SrTa2H7 (I41md) by r2SCAN -> net magnetization 0.00 μB per atom
triclinic Cu4BiO3 (P-1, #2) by r²SCAN+rVV10 -> net magnetization 0.00 μB per atom
tetragonal sodium zinc antimonide (P4/nmm, #129) by r²SCAN+rVV10 -> net magnetization 0.00 μB per atom
orthorhombic Au5Pt4P (Cmcm, #63) by r2SCAN -> net magnetization 0.00 μB per atom
triclinic MnGeO5B (P-1, #2) by r²SCAN+U (remark: the magnetic order is undecided) -> net magnetization 0.50 μB per atom
orthorhombic BiCu2O6P (Pnma, #62) by r²SCAN+rVV10 -> net magnetization 0.00 μB per atom
hexagonal ZnCr2N (P6_3/mmc, #194) by PBEsol -> net magnetization 0.00 μB per atom
La3Rh2Pt (P63/mcm) by r2SCAN -> net magnetization 0.00 μB per atom
Sr2PbSn (Amm2) by r2SCAN -> net magnetization 0.00 μB per atom
monoclinic CrGa2ScSe6 (Cm, #8) by r²SCAN+rVV10 (remark: the magnetic order is undecided) -> net magnetization 0.30 μB per atom
trigonal Os3LaO9 (P-3c1, #165) by HSE06 -> net magnetization 0.00 μB per atom
hexagonal GaCuTi6 (P-6m2, #187) by r2SCAN -> net magnetization 0.00 μB per atom
rhombohedral Mn2ZnNa9O3F9 (R3m, #160) by r²SCAN+U -> net magnetization 0.00 μB per atom
P2O2Te (Cmce) by r²SCAN+rVV10 -> net magnetization 0.00 μB per atom
Hf10MnSb5 (I422) by r2SCAN -> net magnetization 0.00 μB per atom
hexagonal NiCo5 (P-62m, #189) by r2SCAN -> net magnetization 1.58 μB per atom
monoclinic Hf2SiN4 (C2/m, #12) by r2SCAN -> net magnetization 0.00 μB per atom
Cu4SiTe4 (P2221) by HSEsol -> net magnetization 0.00 μB per atom
GaBAs2 (I-42d) by r²SCANh -> net magnetization 0.00 μB per atom
tetragonal Ru2MgTe5 (I4/mcm, #140) by r²SCAN+rVV10 -> net magnetization 0.00 μB per atom
monoclinic GeV2Se5 (C2/m, #12) by r²SCAN+rVV10 (remark: the magnetic order is undecided) -> net magnetization 0.00 μB per atom
monoclinic Mg3Ba2O5 (C2/m, #12) by r2SCAN -> net magnetization 0.00 μB per atom
trigonal SnInBSe5 (P3, #143) by r²SCAN+rVV10 -> net magnetization 0.00 μB per atom
rhombohedral ordered In0.5Al1.5O3 (R-3, #148) by r2SCAN -> net magnetization 0.00 μB per atom
tetragonal HgLiO (I4/mmm, #139) by r2SCAN -> net magnetization 0.00 μB per atom
rhombohedral Ge7O23H18 (R3, #146) by HSE06+D3 -> net magnetization 0.00 μB per atom
monoclinic TiHfCrO7 (P2/c, #13) by r²SCAN+rVV10 -> net magnetization 0.00 μB per atom
monoclinic Mg18Pb11O40 (C2/m, #12) by r2SCAN -> net magnetization 0.00 μB per atom
rhombohedral Al4ZnCo2Mn (R-3m, #166) by r2SCAN -> net magnetization 0.00 μB per atom
tetragonal GeSb2O7 (P-4m2, #115) by r²SCAN+rVV10 -> net magnetization 0.00 μB per atom
triclinic BiSb2S5 (P-1, #2) by r²SCAN+rVV10 -> net magnetization 0.00 μB per atom
tetragonal Ti2Cr2La3Sr2N10 (I4/mmm, #139) by r2SCAN (remark: the magnetic order is undecided) -> net magnetization 0.00 μB per atom